Calculated properties

## Nb2RhS6, v_{S}[0] defect (site 1 of 3) in a sheet, 45-site supercell
r²SCAN results
thickness excluding van der Waals radii: 3.776 angstrom
average outward movement of the atoms coordinating the defect site: 0.140 angstrom
largest atomic shift in the host crystal: 0.304 angstrom

## Sn3Ge3Se2Te4 (space group P1), Se_{i}[0] defect, 24-site supercell
r2SCAN+rVV10 results
largest atomic shift in the host crystal: 1.012 angstrom

## SrRuFeGe2 (space group I-4m2), Ga_{Ge} defect, x_Ga = 25%
HSE06 results
density of states within about 0.4 eV of the Fermi energy: 0.289 states/eV per atom
spin polarization P close to the Fermi level: 8.51 %
net spin magnetization integrated over the cell: 5.171 μ_B
max. atomic spin moment m_s: 3.054 μ_B

## Na3BS3 (space group C2/c), P_{S} defect (site 2 of 2), site fraction 1/12
HSE06 results
calculated widest DOS gap near the Fermi level E_F: 1.789 eV
calculated energy separation between the highest filled and lowest empty states: 1.789 eV
net spin magnetization integrated over the cell: 1 μ_B
max. atomic spin moment m_s: 0.267 μ_B

## Hf2CSe (space group R3m)
PBEsol results
remark: without LO-TO splitting
top zone-centre optical mode: 585 cm^-1

## Ta3In (space group P4/mmm), (110) slab, 9.6 Å slab
LDA results
calculated band-gap energy: 0.00 eV

## NpCu2Ge2 (space group I4/mmm), (100) slab, 8.0 Å slab
PBEsol results
⟨d_NN⟩: 2.514 angstrom
distance between the top and bottom atomic planes of the slab: 6.336 angstrom
minimum interatomic distance: 2.373 angstrom

## KCN6O2 (space group P-1)
HSE06 results
calculated smallest direct gap: 4.427 eV

## CdSnPSb (space group I2_12_12_1)
r²SCAN results
lattice parameter along the a axis: 6.171 angstrom
unit-cell parameter b: 6.299 angstrom
c lattice constant: 12.32 angstrom

## Ga3AlP2Sb2 (space group Pmm2)
r2SCAN+D3(BJ) results
remark: doubtful
static dielectric constant ε_0: 13.2

## ZrNbV4 (space group F-43m), Ti_{Zr} defect, site fraction 1/4
HSE06 results
remark: doubtful: it includes the strain energy of another functional's geometry
substitution energy E_sub: -0.16 eV

## LiAgIn4Se6I2 (space group P1)
HSE06 results
remark: doubtful: it includes the strain energy of another functional's geometry
mixing energy relative to AgIn2Se3I and LiIn2Se3I in the Cm structure: -0.617 meV/atom